DFT results

bare Pt(111), surface Pt atom (bonded to H and 9 Pt; level with the adsorbate-free surface's top heavy atom; one of 2 alike) beside reacted SiHMe3 (split into C3H9Si (on Pt) and H (on Pt)), coverage 0.94 per nm²
functional: r²SCAN ΔSCF on r²SCAN+rVV10 geometries
remark: its lab check passed, but had no case like this; other products may be lower
BE(Pt 4f7/2) relative to the Fermi edge with single-line experimental calibration: 70.89 eV
Pt 4f7/2 binding energy shift relative to the substrate peak: -0.17 eV
Pt 4f7/2 BE shift from the substrate line (initial-state part only): -0.40 eV
screening component of the substrate-referenced platinum 4f7/2 binding-energy shift: 0.23 eV